Simulation summary

formula	space group	method	result
Cr2AlB2	P4/mbm	DFT-r2SCAN	⟨μ_spin(Cr)⟩ including induced moments 0.45 μ_B
BaFe2O(BO3)2	R32	r2SCAN+U	⟨μ_spin(Fe)⟩ including induced moments 5 μ_B
MnPtHfO6	P42nm	r2SCAN+U	⟨μ_spin(Mn)⟩ including induced moments 3 μ_B
BiCrO4	Cmmm	r2SCAN+U	⟨μ_spin(Cr)⟩ including induced moments 3 μ_B
K4OsO4	I4/m	DFT-r2SCAN	⟨μ_spin(Os)⟩ including induced moments 2 μ_B
AgBiNiF6	P-31c	r2SCAN+U	⟨μ_spin(Ni)⟩ including induced moments 2 μ_B
CaSnIrO6	P-31c	DFT-r2SCAN	⟨μ_spin(Ir)⟩ including induced moments 2.78 μ_B
Ca3MnBr8	R-3m	r2SCAN+U+rVV10	⟨μ_spin(Mn)⟩ including induced moments 5 μ_B
lizardite-type Co3Si2O5(OH)4	P31m	r2SCAN+U+rVV10	⟨μ_spin(Co)⟩ including induced moments 3 μ_B
KEuP3O9	P-6c2	r2SCAN+U	⟨μ_spin(Eu)⟩ including induced moments 6.99 μ_B
MoOF	P3m1	r2SCAN+U+rVV10	⟨μ_spin(Mo)⟩ including induced moments 3 μ_B
RbSn2VBr8	P-1	r2SCAN+U+rVV10	⟨μ_spin(V)⟩ including induced moments 2 μ_B
Li2Co3MnO8	C2/m	r2SCAN+U	⟨μ_spin(Mn)⟩ including induced moments 3 μ_B
NiTiF6	R-3	r2SCAN+U	⟨μ_spin(Ni)⟩ including induced moments 2 μ_B
TiTa2O6	C2/m	DFT-r2SCAN	⟨μ_spin(Ti)⟩ including induced moments 0.80 μ_B
MoSBr3	C2/c	r2SCAN+U+rVV10	⟨μ_spin(Mo)⟩ including induced moments 2 μ_B
Y2ScVO6	R3	r2SCAN+U	⟨μ_spin(V)⟩ including induced moments 2 μ_B
CrGeOS	Cm	DFT-r2SCAN	⟨μ_spin(Cr)⟩ including induced moments 4 μ_B
EuBe3O4	P-62c	r2SCAN+U	⟨μ_spin(Eu)⟩ including induced moments 7 μ_B
CuSn(SO4)2	P-1	r2SCAN+U	⟨μ_spin(Cu)⟩ including induced moments 1 μ_B
Ba3Ru2O7	Cmmm	DFT-r2SCAN	⟨μ_spin(Ru)⟩ including induced moments 2.06 μ_B
WOI3	P42/mnm	r2SCAN+U+rVV10	⟨μ_spin(W)⟩ including induced moments 1 μ_B
EuMgPb	Pnma	r2SCAN+U	⟨μ_spin(Eu)⟩ including induced moments 7 μ_B
TlVCl3	P63/mmc	r2SCAN+U+rVV10	⟨μ_spin(V)⟩ including induced moments 3 μ_B